Within r2SCAN meta-GGA, SnSi2 (space group I4/mmm) is found to have a density of states within about 0.4 eV of the Fermi level of 0.410 states/eV per atom.
A neutral Zr antisite on the Nb site (Zr_Nb) in ZrNbO4 (space group P-4m2) (24-atom supercell) was studied in DFT (PBEsol), where its density of states within about 0.4 eV of the Fermi level equals 0.413 states/eV per atom.
A neutral Nb vacancy in Ta3NbC4 (space group P-6m2) (32-atom cell) was studied in DFT (PBE), where its density of states within about 0.4 eV of the Fermi level equals 0.313 states/eV per atom.
A neutral vacancy on the Co sublattice (V_Co) (site 2 of 2) in TaCo2 (space group R-3m) (+1% biaxial strain in the (111) plane, 24-atom supercell) was studied in r2SCAN meta-GGA, where its density of states within about 0.4 eV of the Fermi level equals 1.138 states/eV per atom, its spin polarisation near the Fermi level equals -4.90 % and its largest spin moment on one atom equals 1.587 μB.
Sb substituting for Ge (Sb_Ge) (site 1 of 4) in PbSi4CGe4 (space group Imm2) (12.5% Sb doping) was studied in DFT (PBEsol), where its density of states within about 0.4 eV of the Fermi level equals 0.181 states/eV per atom.
Within r2SCAN meta-GGA, a neutral vacancy on the Ta sublattice (V_Ta) (4-fold site) in Ta5Ge3 (space group Fmmm) (32-atom supercell) is found to have a density of states within about 0.4 eV of the Fermi level of 0.355 states/eV per atom.
B substituting for C in Si5C (space group I-4m2) (1 in 5) was studied in DFT (PBEsol), where its density of states within about 0.4 eV of the Fermi level equals 0.147 states/eV per atom.
Within PBE+D3(BJ), Al substituting for Sn (Al_Sn) in Sn3SiGe4 (space group P-43m) (1 of 12 replaced) (remark: doubtful) is found to have a density of states within about 0.4 eV of the Fermi level of 0.128 states/eV per atom.
A neutral Ir antisite on the Ge site (Ir_Ge) (4-fold site) in LaIrGe3 (space group I4mm) (25-atom supercell) was studied in DFT (PBE), where its density of states within about 0.4 eV of the Fermi level equals 0.358 states/eV per atom.
Within DFT (PBEsol), In3SbBi2 (space group Pmm2) (remark: doubtful) is found to have a density of states within about 0.4 eV of the Fermi level of 0.290 states/eV per atom.
Within DFT (PBE), a neutral Hf vacancy in Hf2Au (space group I4/mmm) (under -0.75% of biaxial strain in the (001) plane, 27-atom cell) is found to have a density of states within about 0.4 eV of the Fermi level of 0.634 states/eV per atom.
Within DFT-LDA, ω-Ti is found to have a density of states within about 0.4 eV of the Fermi level of 1.138 states/eV per atom.